First-principles data

alpha-quartz GeO2 (P3121), N on O's site next to N on O's site, charge -1, spin 1/2, about C1 symmetry, nucleus: N with 2 Ge at 1.81 Å, part of the defect and with the most spin | HSE06 hybrid DFT (remark: this charge is never the stable one) | principal ¹⁴N hyperfine value (smallest in size) -12.5 MHz | principal ¹⁴N hyperfine value (middle in size) -12.8 MHz | principal ¹⁴N hyperfine value (largest in size) 106 MHz | core-polarization part of the isotropic ¹⁴N hyperfine coupling -40.1 MHz
AlN, V(N)-Zr(Al), charge 0, spin 1, about Cs symmetry, nucleus: N with 4 Al at 1.87 to 1.91 Å, 3.56 Å from the atom with the most spin, mean of 2 alike | HSE06 hybrid DFT | principal ¹⁴N hyperfine value (smallest in size) 7.59 MHz | principal ¹⁴N hyperfine value (middle in size) 7.61 MHz | principal ¹⁴N hyperfine value (largest in size) 11.8 MHz | core-polarization part of the isotropic ¹⁴N hyperfine coupling -1.18 MHz